Simulation summary

| Crystal | Method | Remark | Dissociation energy at 0 K [eV] |
|---|---|---|---|
| gas-phase elimination of an atomic bromine anion from ReBr5⁻ to leave ReBr4 | ωB97M-V//ωB97X-D3(BJ) | not checked against measurements; far from the other functionals | 2.69 |
| gas-phase dissociation SiMe(OEt)3⁺ → Si(OEt)3 + CH3⁺ | ωB97M-V//ωB97X-D3(BJ) | not checked against measurements | 4.72 |
| the gas-phase dissociation Pb(OH)4⁻ → Pb(OH)3⁻ + OH | ωB97M-V//ωB97X-D3(BJ) | not checked against measurements | 1.02 |
| gas-phase reaction Bi(SH)3⁻ → Bi(SH)2⁻ + SH | ωB97M-V//ωB97X-D3(BJ) | not checked against measurements | 1.77 |
| the gas-phase dissociation TiCpBr⁺ → TiBr⁺ + Cp | ωB97M-V//ωB97X-D3(BJ) | not checked against measurements; unsure, as CCSD(T) disagrees | 4.66 |
| the gas-phase dissociation ZrCl(NMe2)2⁺ → Zr(NMe2)2⁺ + Cl | ωB97M-V//ωB97X-D3(BJ) | not checked against measurements | 5.00 |
| gas-phase reaction FeF(CO)⁻ → FeF⁻ + CO | ωB97M-V//ωB97X-D3(BJ) | not checked against measurements; spin-contaminated | 0.94 |
| gas-phase elimination of an atomic oxygen anion from RuO3F2⁻ to leave RuO2F2 | ωB97M-V//ωB97X-D3(BJ) | not checked against measurements; unsure, as CCSD(T) disagrees; spin-contaminated | 5.09 |